{"compound": "(100)-oriented tetragonal intermetallic TaCo4Ga3 surface", "space_group": "I4/mmm", "system": "10.2 Å film", "method": "r2SCAN", "surface energy [J/m²]": 1.96}
{"compound": "(11-20)-oriented rhombohedral intermetallic BaCa2Mg2In2 surface", "space_group": "R-3m", "system": "7.6 Å film", "method": "AM05", "remark": "doubtful: it includes the strain energy of another functional's geometry", "surface energy [J/m²]": 0.75}